* RuCp2 adsorbed on bare NiSi(010), in the setting Pnma, whose b is the shortest axis, coverage 0.89 per nm², intact: r2SCAN+rVV10 (remark: partly dissociated, with a bond stretched by over 18%; the thin slab distorts; the surface is metastable, as it has a lower form) largest change in C-H bond length on adsorption 0.066 Å